formula & case & theory & remark & result \\
\hline
CH$_{3}$CH$_{2}$OH* → CH$_{3}$CHOH* + H* on Ir(111) at an hfac precoverage of 1.9 nm⁻² & 1.61 nm² cell, hfac: hexafluoroacetylacetonate & harmonic transition-state theory on r²SCAN+rVV10//rev-vdW-DF2 & the same calculation in rev-vdW-DF2 missed its lab check on clean surfaces' barriers; the barrier may be too high, as the path starts above the reactants' lowest state; any barrier to entering the layer is left out & log10 of the reaction probability per collision from the gas (300 °C, if the layer doesn't block it) -0.6 \\
N$_{2}$H$_{4}$* → NH$_{2}$NH* + H* on Ru(0001) already carrying 2.9 × 10¹⁴ PF$_{3}$/cm² & surface cell area 1.02 nm² & harmonic transition-state theory on optB88-vdW//rev-vdW-DF2 & the same calculation in rev-vdW-DF2 missed its lab check on clean surfaces' barriers; any barrier to entering the layer is left out & log10 of the reaction probability per collision from the gas (300 °C, if the layer doesn't block it) 0.0 \\
(CH$_{3}$)$_{3}$CNH$_{2}$* → CH$_{3}$C(CH$_{2}$)(CH$_{3}$)NH$_{2}$* + H* on Mo(110) already carrying 10.7 × 10¹⁴ CO/cm² & surface cell area 1.12 nm² & harmonic transition-state theory on optB88-vdW//rev-vdW-DF2 & the same calculation in rev-vdW-DF2 missed its lab check on clean surfaces' barriers; any barrier to entering the layer is left out; may be too fast, as any rise to the separated fragments isn't counted & log10 of the reaction probability per collision from the gas (300 °C, if the layer doesn't block it) -10.0 \\
RhCl(PF3)2* dissociation to Rh(PF3)2* + Cl* on B/Rh(211) with 11.2 B atoms/nm² & surface cell area 1.78 nm² & harmonic transition-state theory on optB88-vdW//rev-vdW-DF2 & the same calculation in rev-vdW-DF2 missed its lab check on clean surfaces' barriers; the surface itself rearranges; only an estimate, as no saddle converged; may be too fast, as any rise to the separated fragments isn't counted & log10 of the reaction probability per collision from the gas (300 °C) 0.0 \\